{"formula": "4H-SiC", "sg": "P63mc", "case": "Be on Si's site next to P on C's site, 4H polytype, charge 0, spin 1/2, on the hexagonal site of Si and the quasi-cubic site of C, about C1 symmetry, nucleus: C with 4 Si at 1.88 to 1.90 Å, 5.97 Å from the atom with the most spin", "xc": "r²SCAN on HSE06 geometries", "remark": "in a test radical the isotropic part was over 25% off the all-electron value", "A_iso(¹³C) [MHz]": 13.1, "¹³C anisotropic hyperfine parameter b (A∥ = a + 2b) [MHz]": 4.70}